Computed values

Q: What does HSE06 give for the (110) surface of Sc4NiCu3 in P4/mmm (4.5 Å film)?
A: The work function is 3.34 eV.

Q: What does PBEsol give for a film with its surfaces parallel to the (101̄1) planes of SnFe (approximately 8 Å thick)?
A: The work function is 4.52 eV.

Q: What does r2SCAN+SOC give for the (112̄0) surface of SnHf₄C₂Se in P6̄m2 (slab thickness = 8.4 Å)?
A: The work function is 3.70 eV.

Q: What does PBEsol give for a film with its surfaces parallel to the (010) planes of SnAgAu₄ (about 13 Å thick, orientation given in the ordered crystal's axes, with indium in place of the outermost gold)?
A: The work function is 3.89 eV.

Q: What does r²SCAN give for the (112̄0) surface of Hf₄SbAsP₂ in P6̄m2 (slab thickness = 9.3 Å)?
A: The work function is 4.01 eV.

Task: estimate the HSE06 result for the (101) surface of Cu₄Mg₂Ca in I4/mcm (slab thickness = 11.1 Å).
Answer: work function 3.58 eV

Task: estimate the HSE12+SOC result for the (110) surface of Cr₂WTiN₂ in P4mm (slab thickness = 6.2 Å).
Answer: work function 3.91 eV

Q: What does r²SCAN give for a film with its surfaces parallel to the (110) planes of Ir₄Mg (~13 Å thick ({210} of the parent cubic lattice), outermost Ir replaced by Ru)?
A: The work function is 4.71 eV.

Task: estimate the r2SCAN+SOC result for the (110) surface of Ta2NbRu in Fm-3m (11.3 Å film).
Answer: work function 4.51 eV

Task: estimate the PBEsol result for the (110) surface of InCuBa₃ in C2/m (slab thickness = 8.4 Å).
Answer: work function 2.18 eV

Q: What does HSE12s give for a (11-20) film of Zr2WVC4 (about 8 Å thick, with Hf for the outermost Zr)?
A: The work function is 3.69 eV.

Q: What does optPBE-vdW give for the (110) surface of CoMnTiGe in F4̄3m (slab thickness = 4.1 Å) (remark: doubtful)?
A: The work function is 4.38 eV.

Q: What does PBEsol give for a film with its surfaces parallel to the (100) planes of ZrMgSb (about 11 Å thick, orientation given in the ordered crystal's axes, with cadmium in place of the outermost magnesium)?
A: The work function is 4.10 eV.

Task: estimate the r2SCAN-L result for the (110) surface of GaNi₂La₂ in Cmmm (slab thickness = 11.3 Å).
Answer: work function 2.48 eV

Task: estimate the r²SCAN result for the (100) surface of Cu₄Ti in Pnma (slab thickness = 4.5 Å).
Answer: work function 4.63 eV

Task: estimate the HSE06 result for the (110) surface of ScHfIr2 in P4/mmm (8.8 Å film).
Answer: work function 4.31 eV